Calculated properties

* amorphous As16Ge14Se70: r2SCAN+rVV10 (remark: a learned potential made the glass) high-frequency dielectric constant 7.22, ε(0) 11.3
* amorphous Si-Ca-O-N (cation ratio Si:Ca = 91:9, N/(N+O) = 0.29): r2SCAN+rVV10 (remark: a learned potential made the glass) high-frequency dielectric constant 2.72, ε(0) 6.01
* amorphous Ta80Ti20 oxide: r2SCAN+rVV10 (remark: a learned potential made the glass) high-frequency dielectric constant 4.47, ε(0) 20.2
* amorphous Ge–Te–Se–S (37 at.% Ge, 30 at.% Te, 14 at.% Se and 19 at.% S): r2SCAN+rVV10 (remark: a learned potential made the glass) high-frequency dielectric constant 9.76, ε(0) 16.2
* amorphous Hf-O-N (N/(N+O) = 0.35): r2SCAN+rVV10 (remark: a learned potential made the glass) high-frequency dielectric constant 5.53, ε(0) 25.2
* amorphous TiAlLaO$_{x}$ (Ti:Al:La = 63:20:17): r2SCAN+rVV10 (remark: a learned potential made the glass) high-frequency dielectric constant 4.71, ε(0) 24.9
* amorphous As44Ge20Se36: r2SCAN+rVV10 (remark: a learned potential made the glass) high-frequency dielectric constant 10.4, ε(0) 15.8
* amorphous SiO$_{2}$-Na$_{2}$O (27.8 mol% Na$_{2}$O, balance SiO$_{2}$): r2SCAN+rVV10 (remark: a learned potential made the glass) high-frequency dielectric constant 2.25, ε(0) 6.26
* amorphous NbTiO$_{x}$ (Nb:Ti = 57:43): r2SCAN+rVV10 (remark: a learned potential made the glass) high-frequency dielectric constant 4.91, ε(0) 26.3
* amorphous Al78P12Si10 oxide: r2SCAN+rVV10 (remark: a learned potential made the glass) high-frequency dielectric constant 2.59, ε(0) 6.65
* amorphous silicon calcium oxide (Ca/(Si+Ca) = 0.11): r2SCAN+rVV10 (remark: a learned potential made the glass) high-frequency dielectric constant 2.29, ε(0) 4.93
* amorphous Si73H27 at 2.090 g/cm³: r2SCAN+rVV10 (remark: a learned potential made the glass) high-frequency dielectric constant 12.6, ε(0) 14.0
* amorphous indium aluminum zinc oxide (Al/(In+Al+Zn) = 0.13, Zn/(In+Al+Zn) = 0.07): r2SCAN+rVV10 (remark: a learned potential made the glass) high-frequency dielectric constant 4.33, ε(0) 15.7
* amorphous SnInAlGaO$_{x}$ (Sn:In:Al:Ga = 29:28:25:18): r2SCAN+rVV10 (remark: a learned potential made the glass) high-frequency dielectric constant 3.82, ε(0) 13.1
* amorphous Ge–As–Te (27 at.% Ge, 19 at.% As and 54 at.% Te): r2SCAN+rVV10 (remark: a learned potential made the glass) high-frequency dielectric constant 16.6, ε(0) 26.0
* amorphous Si64Mg36 oxide: r2SCAN+rVV10 (remark: a learned potential made the glass) high-frequency dielectric constant 2.42, ε(0) 5.89
* amorphous Sb–Te–Se (33 at.% Sb, 35 at.% Te and 32 at.% Se): r2SCAN+rVV10 (remark: a learned potential made the glass) high-frequency dielectric constant 15.6, ε(0) 41.6
* amorphous TiBaSiBiO$_{x}$ (Ti:Ba:Si:Bi = 62:19:12:7): r2SCAN+rVV10 (remark: a learned potential made the glass) high-frequency dielectric constant 4.27, ε(0) 19.7
* amorphous HfAlSiO$_{x}$ (Hf:Al:Si = 39:34:27): r2SCAN+rVV10 (remark: a learned potential made the glass) high-frequency dielectric constant 3.22, ε(0) 10.2
* amorphous Zn-Sn-O (cation ratio Zn:Sn = 57:43): r2SCAN+rVV10 (remark: a learned potential made the glass) high-frequency dielectric constant 4.32, ε(0) 15.9
* amorphous ZrHfYO$_{x}$ (Zr:Hf:Y = 50:25:25): r2SCAN+rVV10 (remark: a learned potential made the glass) high-frequency dielectric constant 4.46, ε(0) 22.0
* amorphous Sn-In-O (cation ratio Sn:In = 58:42): r2SCAN+rVV10 (remark: a learned potential made the glass) high-frequency dielectric constant 4.36, ε(0) 14.9
* amorphous SiZnO$_{x}$ (Si:Zn = 65:35): r2SCAN+rVV10 (remark: a learned potential made the glass) high-frequency dielectric constant 2.53, ε(0) 5.97
* amorphous Si-Al-Y-B-O-N (cation ratio Si:Al:Y:B = 54:26:14:6, N/(N+O) = 0.45): r2SCAN+rVV10 (remark: a learned potential made the glass) high-frequency dielectric constant 3.41, ε(0) 9.42